DFT results

- alpha-quartz SiO2 (space group P3221), interstitial Li, charge 0, spin 1/2, about C1 symmetry, nucleus: O with 2 Si at 1.60 to 1.65 Å, 1.65 Å from the atom with the most spin: HSE (remark: this charge is never the stable one; its structure isn't quite that of the measured centre) ¹⁷O isotropic hyperfine coupling constant -70.7 MHz, ¹⁷O anisotropic HFCC A_aniso (A∥ = A_iso + 2A_aniso) -3.30 MHz, eQV_zz/h at the ¹⁷O nucleus -5.86 MHz, asymmetry parameter η 0.12, ∫(ρ↑ − ρ↓) dV over the atom's Voronoi cell 0.033 electrons, site-projected net spin of s character (PAW sphere) 0.007 electrons
- monoclinic HfO2 (space group P21/c), interstitial Co, charge +1, spin 1, about Ci symmetry, nucleus: O with 1 Co at 2.04 Å and 3 Hf at 2.11 to 2.15 Å, 2.04 Å from the atom with the most spin, mean of 2 alike: DD-PBE0 on HSE06 geometries ¹⁷O isotropic hyperfine coupling constant -16.8 MHz, ¹⁷O anisotropic HFCC A_aniso (A∥ = A_iso + 2A_aniso) -3.46 MHz, eQV_zz/h at the ¹⁷O nucleus 1.93 MHz, ∫(ρ↑ − ρ↓) dV over the atom's Voronoi cell 0.027 electrons